Computed values

PBE run on GeSi3O8 (Cmmm), B substituting for Si (site 2 of 2), 1 in 6 finished: ΔE_sub = 4.41 eV